DFT results

formula	symmetry	theory	volume [A^3/atom]
BaRhTeF	P4/nmm	r²SCAN	22.9
Sr3Fe2O5F2	I4/mmm	r2SCAN+U	13.5
Ag$_2$NiPdF$_6$	R-3	r2SCAN+U	13.0
MnFeTe$_2$	Pccm	r2SCAN+rVV10	27.1